Within r2SCAN+rVV10, dicobalt hexacarbonyl tert-butylacetylene adsorbed on chlorinated monoclinic HfO2(-111), with 2.3 terminal Cl and 6.9 bridging Cl per nm² (molecular adsorption, coverage 0.76 nm⁻²) is found to have a shortest non-bonded adsorbate H to surface Cl distance of 2.71 Å.